{"formula": "B19′ TiNi", "case": "(010) face, slab thickness = 11.9 Å", "xc": "PBEsol", "work function Φ [eV]": 4.35}
{"formula": "ordered Ti₀.₅Zr₀.₅", "case": "(100) thin film, film thickness ca. 8 Å, Miller–Bravais indices {11-20} in the underlying hexagonal lattice", "xc": "PBEsol", "work function Φ [eV]": 3.24}